Computed values

a short-circuited W(110)/Hf0.5Zr0.5O2(001)/W(110) capacitor with a polar Pca2_1 film (8 cation planes thick, ordered alloy, bcc W strained to fit the film, abrupt single-domain model, polarization counted from cubic fluorite, with La in place of all the outermost cations and 1/2 O removed for each outermost cation at its top interface, at the top electrode) was studied in PBEsol on r²SCAN+rVV10 geometries (remark: the same calculation in r2SCAN+rVV10 missed its lab check; includes any change in the interface's bonding), where its change in electron Schottky barrier height on polarization reversal (P away from minus toward the electrode) equals 0.64 eV. a shorted capacitor of polar (Pca21) Hf0.5Zr0.5O2 (111) between Ru(0001) electrodes (6 cation planes thick, ordered alloy, hcp Ru strained to fit the film, abrupt single-domain model, polarization counted from cubic fluorite, with 1/2 O removed and 1/2 F added for each outermost cation at its top interface, at the top electrode) was studied in RPBE on r²SCAN+rVV10 geometries (remark: the same calculation in r2SCAN+rVV10 missed its lab check; includes any change in the interface's bonding), where its change in electron Schottky barrier height on polarization reversal (P away from minus toward the electrode) equals -0.27 eV. Within LDA on r²SCAN+rVV10 geometries, a shorted capacitor of tetragonal (P4mm) BaTiO3 (001) between RuO2-ended SrRuO3(001) electrodes (17 cation planes thick, ending in BaO, cubic perovskite SrRuO3 strained to fit the film, abrupt single-domain model, with Sr in place of all the outermost cations at its top interface, at the bottom electrode) (remark: the same calculation in r2SCAN+rVV10 missed its lab check; sensitive to spin; a band edge may be pinned at the Fermi level; includes any change in the interface's bonding) is found to have a change in electron Schottky barrier height on polarization reversal (P away from minus toward the electrode) of 0.66 eV. Within PBEsol on r²SCAN+rVV10 geometries, a shorted capacitor of wurtzite GaN (0001) between Hf(0001) electrodes (8 cation planes thick, hcp Hf strained to fit the film, single domain) (remark: the same calculation in r2SCAN+rVV10 missed its lab check; an interface reacted; a band edge may be pinned at the Fermi level; includes any change in the interface's bonding) is found to have a change in electron Schottky barrier height on polarization reversal (P away from minus toward the electrode) of -1.14 eV.